Calculated properties

Formula & System & Functional & Remark & Change in transition-state energy from the clean surface, with both energies relative to the gas [eV] \\
\hline
the reaction N2H4* → NH2NH* + H* on Ru(0001) precovered with 2.5 acac per nm² & 1.59 nm² cell, acac: acetylacetonate & RPBE//rev-vdW-DF2 & the barrier may be too high, as the path starts above the reactants' lowest state; the clean surface's cell may differ in width & -0.09 \\